[PBE0-D3(BJ)//ωB97X-D3(BJ)] an intermediate of the gas-phase ligand exchange ZrCl4 + BH3 → ZrHCl3 + BH2Cl, singlet, with both the old and the new bonds (remark: not checked against measurements): enthalpy at 298 K with respect to the infinitely separated reactants = -87.0 kJ/mol
[PBE0-D3(BJ)//ωB97X-D3(BJ)] reactant complex of the gas-phase oxidative addition Ru(CH3)Cp(CO) + SiH2Cl2 → Ru(SiH2Cl)(CH3)CpCl(CO), multiplicity = 1 (remark: not checked against measurements): enthalpy at 298 K with respect to the infinitely separated reactants = -187.0 kJ/mol
[PBE0-D3(BJ)//ωB97X-D3(BJ)] the reactant complex of the gas-phase reaction Al(CH3)3 + Si(O)(OSiH3)2 → Al(OSi(CH3)(OSiH3)2)(CH3)2, singlet; second reactant: a molecular model of a silanone, which is an Si=O; surface modeled: silica (remark: not checked against measurements): enthalpy at 298 K with respect to the infinitely separated reactants = -31.1 kJ/mol
[ωB97M-V//ωB97X-D3(BJ)] product complex (PC) for the abstraction RhF6(g) + SiH3(g) → RhF5(g) + SiH3F(g), on the triplet surface (remark: not checked against measurements): enthalpy at 298 K with respect to the infinitely separated reactants = -568.2 kJ/mol
[PBE0-D3(BJ)//ωB97X-D3(BJ)] intermediate of the gas-phase ligand exchange Pt(CH3)3Cp + AlH3 → PtH(CH3)3 + AlH2Cp, singlet state, after bond formation but before bond cleavage (remark: not checked against measurements): enthalpy at 298 K with respect to the infinitely separated reactants = -139.6 kJ/mol
[r2SCAN-D4//ωB97X-D3(BJ)] the product complex of the gas-phase protolysis Pt(CH2CHCH2)2 + HCl → Pt(CH2CHCH2)Cl + CH3CHCH2, singlet (remark: not checked against measurements): enthalpy at 298 K with respect to the infinitely separated reactants = -119.7 kJ/mol
[PBE0-D3(BJ)//ωB97X-D3(BJ)] pre-reaction complex of the gas-phase ligand exchange MoBr4 + Al(CH3)2Cl → MoBr3Cl + Al(CH3)2Br, on the triplet surface (remark: not checked against measurements): enthalpy at 298 K with respect to the infinitely separated reactants = -37.4 kJ/mol
[PW6B95-D3(BJ)//ωB97X-D3(BJ)] the product complex of the gas-phase ligand exchange HfCl4 + Al(N(CH3)2)3 → Hf(N(CH3)2)Cl3 + Al(N(CH3)2)2Cl, singlet (remark: not checked against measurements): enthalpy at 298 K with respect to the infinitely separated reactants = -195.3 kJ/mol
[PBE0-D3(BJ)//ωB97X-D3(BJ)] precursor complex for gas-phase formation of VH(BH2O)Cl3 by addition of VOCl3 and BH3, multiplicity = 1 (remark: not checked against measurements): enthalpy at 298 K with respect to the infinitely separated reactants = -74.3 kJ/mol
[PW6B95-D3(BJ)//ωB97X-D3(BJ)] reactant complex of the gas-phase reaction HfCp2Cl2 + SiH3OSiOSiH3 → Hf(SiCl(OSiH3)2)Cp2Cl, singlet; second reactant: a molecular model of a twofold Si, which is a silylene; surface modeled: silica (remark: not checked against measurements): enthalpy at 298 K with respect to the infinitely separated reactants = -35.1 kJ/mol
[ωB97M-V//ωB97X-D3(BJ)] initial complex formed between RhCl(CO) and CH3CH2I in the gas phase before the oxidative-addition step that yields Rh(C2H5)ClI(CO), on the triplet surface (remark: not checked against measurements): enthalpy at 298 K with respect to the infinitely separated reactants = -67.6 kJ/mol
[PW6B95-D3(BJ)//ωB97X-D3(BJ)] the product complex of the gas-phase ligand exchange ReCl5 + Si2H6 → ReHCl4 + SiH3SiH2Cl, triplet (remark: not checked against measurements; strong spin-orbit coupling is left out): enthalpy at 298 K with respect to the infinitely separated reactants = -57.2 kJ/mol
[r2SCAN-D4//ωB97X-D3(BJ)] product complex of the gas-phase protolysis Ir(EtCp)(chd) + HI → Ir(chd)I + EtCpH, singlet; EtCpH: 1-ethylcyclopentadiene, chd: 1,3-cyclohexadiene (remark: not checked against measurements): enthalpy at 298 K with respect to the infinitely separated reactants = -62.5 kJ/mol
[ωB97M-V//ωB97X-D3(BJ)] intermediate complex in the ligand exchange IrF6 + BH3 → IrHF5 + BH2F in the gas phase, quartet, whose only reacting bonds are the old Ir-F and the new B-F (remark: not checked against measurements; strong spin-orbit coupling is left out): enthalpy at 298 K with respect to the infinitely separated reactants = -91.5 kJ/mol
[ωB97M-V//ωB97X-D3(BJ)] exit-channel complex of the gas-phase MoO2Cl2 + Al(CH3)3 → MoO2(CH3)Cl + Al(CH3)2Cl ligand exchange, multiplicity = 1 (remark: not checked against measurements): enthalpy at 298 K with respect to the infinitely separated reactants = -149.8 kJ/mol
[r2SCAN-D4//ωB97X-D3(BJ)] the reactant complex of the gas-phase oxidative addition Ru(dmbd)(CO)2 + SiH2Cl2 → RuH(SiHCl2)(dmbd)(CO)2, singlet; dmbd: 2,3-dimethylbutadiene (remark: not checked against measurements): enthalpy at 298 K with respect to the infinitely separated reactants = -54.2 kJ/mol
[PW6B95-D3(BJ)//ωB97X-D3(BJ)] the reactant complex of the gas-phase reaction Ru(tmm)(CO)2 + Si(OH)(CH3)(OSiH3)2 → RuH(OSi(CH3)(OSiH3)2)(tmm)(CO)2, singlet; second reactant: a molecular model of a silanol beside a methyl; surface modeled: a low-k organosilicate; tmm: trimethylenemethane (remark: not checked against measurements): enthalpy at 298 K with respect to the infinitely separated reactants = -119.8 kJ/mol
[PW6B95-D3(BJ)//ωB97X-D3(BJ)] product complex in the Sn(SiH3)Cl + SiH3Cl silylation channel of the gas-phase SnCl2 + Si2H6 reaction, multiplicity = 1 (remark: not checked against measurements): enthalpy at 298 K with respect to the infinitely separated reactants = 11.9 kJ/mol
[PW6B95-D3(BJ)//ωB97X-D3(BJ)] reactant complex (RC) for the ligand-exchange reaction TaF5 + SiH3N(CH3)2 → Ta(N(CH3)2)F4 + SiH3F in the gas phase, multiplicity = 1 (remark: not checked against measurements): enthalpy at 298 K with respect to the infinitely separated reactants = -117.1 kJ/mol
[r2SCAN-D4//ωB97X-D3(BJ)] exit-channel complex of the gas-phase AlF3 + SiH2Cl2 → AlClF2 + SiH2ClF ligand exchange, multiplicity = 1 (remark: not checked against measurements): enthalpy at 298 K with respect to the infinitely separated reactants = -93.2 kJ/mol
[r2SCAN-D4//ωB97X-D3(BJ)] intermediate in the gas-phase reaction IrCl(CO)3 + Si2H6 → Ir(SiH3)(CO)3 + SiH3Cl, singlet, whose only reacting bonds are the old Ir-Cl and the new Ir-Si, off the path (remark: not checked against measurements): enthalpy at 298 K with respect to the infinitely separated reactants = -89.2 kJ/mol
[r2SCAN-D4//ωB97X-D3(BJ)] product complex of the gas-phase ligand exchange RhCl(CO)2 + Al(N(CH3)2)3 → Rh(N(CH3)2)(CO)2 + Al(N(CH3)2)2Cl, multiplicity = 1 (remark: not checked against measurements): enthalpy at 298 K with respect to the infinitely separated reactants = -292.4 kJ/mol
[r2SCAN-D4//ωB97X-D3(BJ)] exit-channel complex of the gas-phase RhCl3 + AlH(CH3)2 → RhHCl2 + Al(CH3)2Cl ligand exchange, multiplicity = 1 (remark: not checked against measurements; a ground state's spin is unsure): enthalpy at 298 K with respect to the infinitely separated reactants = -408.2 kJ/mol
[PBE0-D3(BJ)//ωB97X-D3(BJ)] product complex of the gas-phase protolysis NiCp2 + HI → NiCpI + CpH, on the triplet surface (remark: not checked against measurements): enthalpy at 298 K with respect to the infinitely separated reactants = -49.6 kJ/mol
[r2SCAN-D4//ωB97X-D3(BJ)] the reactant complex of the gas-phase protolysis HfF4 + N2H4 → Hf(NH2NH)F3 + HF, singlet (remark: not checked against measurements): enthalpy at 298 K with respect to the infinitely separated reactants = -105.5 kJ/mol
[r2SCAN-D4//ωB97X-D3(BJ)] product complex of the gas-phase silylation ScCp2Cl + SiH4 → Sc(SiH3)Cp2 + HCl, multiplicity = 1 (remark: not checked against measurements): enthalpy at 298 K with respect to the infinitely separated reactants = 154.1 kJ/mol
[PW6B95-D3(BJ)//ωB97X-D3(BJ)] the product complex of the gas-phase reaction CoCp2 + SiH(NH2)3 → CoHCp + Si(NH2)3(cyclo[CHCHCHCHCH]), doublet; second reactant: a molecular model of a hydride on nitride; surface modeled: silicon nitride (remark: not checked against measurements): enthalpy at 298 K with respect to the infinitely separated reactants = 66.5 kJ/mol
[r2SCAN-D4//ωB97X-D3(BJ)] InCl3···CH3OH precursor complex on the gas-phase protolysis pathway to In(CH3O)Cl2 + HCl, multiplicity = 1 (remark: not checked against measurements): enthalpy at 298 K with respect to the infinitely separated reactants = -91.8 kJ/mol
[PW6B95-D3(BJ)//ωB97X-D3(BJ)] exit-channel complex of the gas-phase ZrCl4 + Si2H6 → ZrHCl3 + SiH3SiH2Cl ligand exchange, multiplicity = 1 (remark: not checked against measurements): enthalpy at 298 K with respect to the infinitely separated reactants = 78.5 kJ/mol
[ωB97M-V//ωB97X-D3(BJ)] reactant complex of the gas-phase oxidative addition NbCp(CO)3 + NH3 → NbH(NH2)Cp(CO)3, multiplicity = 1 (remark: not checked against measurements): enthalpy at 298 K with respect to the infinitely separated reactants = -112.9 kJ/mol
[PW6B95-D3(BJ)//ωB97X-D3(BJ)] reactant complex of the gas-phase abstraction Al(CH3CH(CH3)O)(CH3)2 + OH → Al(CH3CH(CH2)O)(CH3)2 + H2O, doublet state (remark: not checked against measurements): enthalpy at 298 K with respect to the infinitely separated reactants = -218.4 kJ/mol
[ωB97M-V//ωB97X-D3(BJ)] intermediate in the addition MoOCl3(g) + BH3(g) → MoH(BH2O)Cl3(g), doublet, with both the old and the new bonds (remark: not checked against measurements): enthalpy at 298 K with respect to the infinitely separated reactants = -68.6 kJ/mol